Crystal  Case  Theory  Remark  Core-electron binding energy shift ΔCEBE of In 3d from the In mean in the defect-free film [eV]
amorphous In-Ga oxide (In:Ga = 1:2)  In atom (with a share of the trapped electrons; neighbours O at 2.13, 2.16, 2.16 and 2.17 Å; nearest metal In at 3.06 Å; 2.77 Å from the defect) at interstitial H (charge -1; as a hydroxyl; nearest metals Ga at 2.4 Å, In at 2.8 Å, Ga at 2.9 Å, Ga at 3.1 Å and Ga at 3.4 Å)  HSE06 ΔSCF on r²SCAN geometries  not checked against measurements; a learned potential made the glass; metals trap two of the electrons, and in HSE06 such forms are almost never as stable as charge +1; without the cell's charged background, about 0.2 eV higher per unit of positive charge  -0.06
amorphous In-Ga-Zn-O (In:Ga:Zn = 1:1:2)  In atom (neighbours O at 2.04, 2.05, 2.07 and 2.14 Å; nearest metal Zn at 3.03 Å; 2.16 Å from the defect) at an O vacancy (charge +2; the missing O was bonded to 1 In, 1 Ga and 1 Zn; nearest metals In at 2.2 Å, Ga at 2.3 Å, Zn at 2.4 Å, Zn at 3.2 Å and Zn at 3.3 Å)  LAK ΔSCF on r²SCAN geometries  not checked against measurements; a learned potential made the glass; without the cell's charged background, about 0.2 eV higher per unit of positive charge  0.83